DFT results

Calculations on tetragonal intermetallic Sc₂CoAl₈ (P4/mmm, tetragonal) with DFT-r2SCAN yield a C11 of 212 GPa, a C12 of 46.3 GPa, a C13 of 49.9 GPa, a C33 of 208 GPa, a C44 of 81.7 GPa and a C66 of 74.4 GPa.

Calculations on tetragonal intermetallic CrRhPt₁₄ (P4/mmm, tetragonal) with DFT-r2SCAN yield a C11 of 379 GPa, a C12 of 184 GPa, a C13 of 215 GPa, a C33 of 336 GPa, a C44 of 84.2 GPa and a C66 of 62.8 GPa.

Calculations on Y6Se5 (C2/m) with r²SCAN+rVV10 yield a C11 of 128 GPa, a C12 of 46.9 GPa, a C13 of 63.8 GPa, a C22 of 125 GPa, a C23 of 60.6 GPa and a C33 of 110 GPa.

Calculations on tetragonal intermetallic Sc₄Co₃Zn (P4/mmm, tetragonal) with DFT-r2SCAN yield a C11 of 178 GPa, a C12 of 48.6 GPa, a C13 of 54.3 GPa, a C33 of 159 GPa, a C44 of 61.4 GPa and a C66 of 60.4 GPa.